{"formula": "4H-carborundum", "case": "titanium at the silicon position paired with interstitial carbon, 4H, Q = +2, Si–C bonds of 1.88–1.89 Å (4 bonds) at the Si site and 1.89 Å (4 bonds) at the C site", "xc": "r2SCAN meta-GGA", "remark": "such values missed their lab check", "initial-state chemical shift of the carbon 1s binding energy for one atom 4.3 Å from the centre of the defect, referenced to the perfect lattice [eV]": 0.97}